DFT results

Within LAK ΔSCF on r2SCAN geometries, the O atom (of those within 4 Å) whose 1s level changes most at an O vacancy (charge +2) in amorphous oxide with a metal composition of In:Ga:Zn = 1:3:2 (remark: not checked against measurements; a learned potential made the glass; some sites include a lasting rearrangement of the glass) is found to have a scatter (1σ) of the core-level O 1s binding-energy shift (over 33 sites) of 0.44 eV. A hydroxyl's O at interstitial H (charge +1) in amorphous InGaZnO4 was studied in LAK ΔSCF on r2SCAN geometries (remark: a learned potential made the glass; some sites aren't minima in HSE06; some sites include a lasting rearrangement of the glass), where its scatter (1σ) of the core-level O 1s binding-energy shift (over 66 sites) equals 0.44 eV. Within HSE06 ΔSCF on r2SCAN geometries, a hydroxyl's O at an O vacancy holding two H (charge +2) in a-In-Zn-O (cation ratio In:Zn = 1:1) (remark: a learned potential made the glass; some sites aren't minima in HSE06; some sites include a lasting rearrangement of the glass) is found to have a scatter (1σ) of the core-level O 1s binding-energy shift (over 7 sites) of 0.21 eV. The O atom (of those within 4 Å) whose 1s level changes most at an O vacancy holding one H (charge +1) in a-Ga-Zn-O (cation ratio Ga:Zn = 1:1) was studied in LAK ΔSCF on r2SCAN geometries (remark: not checked against measurements; a learned potential made the glass; some sites include a lasting rearrangement of the glass), where its scatter (1σ) of the core-level O 1s binding-energy shift (over 24 sites) equals 0.33 eV. Within HSE06 ΔSCF on r2SCAN geometries, a hydroxyl's O at an O vacancy holding two H (charge +2) in amorphous oxide with a metal composition of In:Ga:Zn = 2:3:1 (remark: a learned potential made the glass; some sites include a lasting rearrangement of the glass) is found to have a scatter (1σ) of the core-level O 1s binding-energy shift (over 8 sites) of 0.35 eV. Within LAK ΔSCF on r2SCAN geometries, the O atom (of those within 4 Å) whose 1s level changes most at interstitial H (charge -1) in a-Ga-Zn-O (cation ratio Ga:Zn = 5:1) (remark: not checked against measurements; a learned potential made the glass; some sites include a lasting rearrangement of the glass; most sites probably have a lower form) is found to have a scatter (1σ) of the core-level O 1s binding-energy shift (over 32 sites) of 0.52 eV. Within r2SCAN ΔSCF, the O atom (of those within 4 Å) whose 1s level changes most at an O vacancy (charge +2) in a-In-Zn-O (cation ratio In:Zn = 2:1) (remark: not checked against measurements; a learned potential made the glass; some sites aren't minima in HSE06; some sites include a lasting rearrangement of the glass) is found to have a scatter (1σ) of the core-level O 1s binding-energy shift (over 35 sites) of 0.38 eV. Within HSE06 ΔSCF on r2SCAN geometries, the O atom (of those within 4 Å) whose 1s level changes most at an O vacancy holding one H (charge -1; with two electrons trapped on metals) in a-Ga-Zn-O (cation ratio Ga:Zn = 2:1) (remark: not checked against measurements; a learned potential made the glass; some sites may ionize in a larger cell; some sites include a lasting rearrangement of the glass) is found to have a scatter (1σ) of the core-level O 1s binding-energy shift (over 26 sites) of 0.42 eV. Within HSE06 ΔSCF on r2SCAN geometries, the O atom (of those within 4 Å) whose 1s level changes most at an O vacancy (charge +2) in am-In<sub>2</sub>O<sub>3</sub> (remark: not checked against measurements; a learned potential made the glass; some sites aren't minima in HSE06; some sites include a lasting rearrangement of the glass) is found to have a scatter (1σ) of the core-level O 1s binding-energy shift (over 29 sites) of 0.40 eV. Within LAK ΔSCF on r2SCAN geometries, the O atom (of those within 4 Å) whose 1s level changes most at an O vacancy holding one H (charge +1) in a-Ga-Zn-O (cation ratio Ga:Zn = 1:2) (remark: not checked against measurements; a learned potential made the glass; some sites include a lasting rearrangement of the glass) is found to have a scatter (1σ) of the core-level O 1s binding-energy shift (over 21 sites) of 0.34 eV.